First-principles data

With DFT (PBEsol), we obtain for the perovskite polymorph of GdScO₃ (0% biaxially strained (110) film, P1̄ structure, pseudo-cubic axes a ≤ b, single-domain fixed-strain response at 0 K) (remark: not checked against measurements) a minimum eigenvalue of the total (electronic + ionic) dielectric tensor of 22.1, a second-largest eigenvalue of the total (electronic + ionic) dielectric tensor of 26.7 and a max. principal static k-value of 30.4. With DFT-LDA, we obtain for (In, Cl) co-doped rutile TiO₂ with 1 In replacing Ti and 1 Cl replacing O in 16 formula units (most stable configuration found, fully relaxed cell, monoclinic Cm, parent rutile axes with a ≤ b, monodomain, constant strain, T = 0 K) (remark: the same calculation in r2SCAN+rVV10 missed its lab check; the rutile cell can't hold a distortion that may lower it; a very soft mode makes the permittivity uncertain along one axis; the cell is polar, so this may be a frozen ferroelectric's response; undoped rutile TiO2 comes out much too soft) a minimum eigenvalue of the total (electronic + ionic) dielectric tensor of 45.8, a second-largest eigenvalue of the total (electronic + ionic) dielectric tensor of 123 and a max. principal static k-value of 388. With r2SCAN+rVV10 with PBEsol's Born charges and ε∞, we obtain for 1 Nb_Mg + 3 Li_Mg in 16-formula-unit rock-salt MgO (lowest arrangement found, stress-free, space group Fmm2, pseudocubic axes a ≤ b ≤ c, single domain at 0 K and fixed strain) (remark: this method missed its lab check; r2SCAN+rVV10 misses the rise in permittivity seen in real (Be,Mg)O films) a minimum eigenvalue of the total (electronic + ionic) dielectric tensor of 12.7, a second-largest eigenvalue of the total (electronic + ionic) dielectric tensor of 12.9 and a max. principal static k-value of 13.6. Calculations on perovskite BaTiO3 with 2 In for Ti and 1 O vacancy in 8 formula units (lowest arrangement found, stress-free, space group P1, pseudocubic axes a ≤ b ≤ c, single domain at 0 K and fixed strain) with DFT (PBEsol) (remark: the same calculation in r2SCAN+rVV10 missed its lab check; the cell is polar, so this may be a frozen ferroelectric's response) yield a minimum eigenvalue of the total (electronic + ionic) dielectric tensor of 27.4, a second-largest eigenvalue of the total (electronic + ionic) dielectric tensor of 33.9 and a max. principal static k-value of 34.7. Calculations on (Nd, Al) co-substituted perovskite CaTiO₃ (4 Nd on Ca sites and 4 Al on Ti sites per 8 formula units) (one special quasirandom structure, stress-free geometry, space group P1, pseudocubic a ≤ b ≤ c, mechanically clamped single domain at 0 K) with DFT (PBEsol) (remark: the same calculation in r2SCAN+rVV10 missed its lab check; the perovskite cell's tilts and polarity may come from its cation order; the cell is polar, so this may be a frozen ferroelectric's response; r2SCAN+rVV10 overestimates undoped CaTiO3's permittivity) yield a minimum eigenvalue of the total (electronic + ionic) dielectric tensor of 33.9, a second-largest eigenvalue of the total (electronic + ionic) dielectric tensor of 43.3 and a max. principal static k-value of 46.5. With DFT (PBEsol), we obtain for rock-salt MgO:Y with 2 Y_Mg and 1 Mg vacancy in 16 formula units (most stable configuration found, fully relaxed, C2 symmetry, pseudocubic a ≤ b ≤ c, clamped single-domain values at 0 K) (remark: the same calculation in r2SCAN+rVV10 missed its lab check; r2SCAN+rVV10 misses the rise in permittivity seen in real (Be,Mg)O films) a minimum eigenvalue of the total (electronic + ionic) dielectric tensor of 12.2, a second-largest eigenvalue of the total (electronic + ionic) dielectric tensor of 13.8 and a max. principal static k-value of 15.3. Calculations on rutile TiO2 with 1 Sr for Ti and 1 O vacancy in 12 formula units (lowest arrangement found, stress-free, space group P1, the ideal rutile cell's axes a ≤ b, single domain at 0 K and fixed strain) with DFT-LDA (remark: the same calculation in r2SCAN+rVV10 missed its lab check; the rutile cell is probably only metastable; the rutile cell is partly reconstructed; the rutile cell can't hold a distortion that may lower it; the cell is polar, so this may be a frozen ferroelectric's response; undoped rutile TiO2 comes out much too soft) yield a minimum eigenvalue of the total (electronic + ionic) dielectric tensor of 53.0, a second-largest eigenvalue of the total (electronic + ionic) dielectric tensor of 62.6 and a max. principal static k-value of 70.8. With r2SCAN+rVV10 with PBEsol's Born charges and ε∞, we obtain for anatase-type TiO₂ with Ti-site co-doping by 3 V and 1 Li per 16 formula units (most stable configuration found, cell and ions fully relaxed, P1 symmetry, ideal anatase axes (a ≤ b), single-domain response at fixed strain, T = 0 K) (remark: this method missed its lab check; the cell is polar, so this may be a frozen ferroelectric's response) a minimum eigenvalue of the total (electronic + ionic) dielectric tensor of 24.3, a second-largest eigenvalue of the total (electronic + ionic) dielectric tensor of 64.6 and a max. principal static k-value of 73.9.